Simulation summary

Formula; Space group; lab value; Functional; Bulk modulus B_0 [GPa]
hcp Ni; P63/mmc, hexagonal; Ni (Fm-3m): bulk modulus = 177.3 GPa (293 K, unmagnetised, soft); PET-OMat-S (machine-learned potential); 204
ordered W0.25Mo0.75S2; P63/mmc, hexagonal; -; PET-OMat-S+D3(BJ) (machine-learned potential); 61
Ge3Mo2Si5Ta2; Amm2, orthorhombic; -; MACE-MPA-0 (machine-learned potential); 195
Fe9Pt2Pd; P4/mmm; -; EAM (force field); 150